ωB97M-V/SMD//B3LYP-D4 with no outer waters gives [Fe(C4H5O4)(OH)(H2O)4]⁺(aq) (octahedral, sextet, ligand bound by 1 carboxyl O, protonated at carboxyl O; ligand, in any protonation state: succinate) a Wiberg bond order of the Fe–O(carboxyl) bond of 0.35, a WBI of the Fe–O(hydroxide) bond of 0.66, a lowest Fe–OH2 Wiberg bond index of 0.16 and a largest Fe–water Wiberg bond order of 0.22.